Calculated properties

Formula; Symmetry; Functional; Permittivity at 633 nm (ε1); Permittivity at 633 nm (ε2)
Ca2Ni3IrSi4; P-4m2; r2SCAN; -5.3; 16
RhFeHf₂; Fm-3m; r2SCAN; 4.4; 23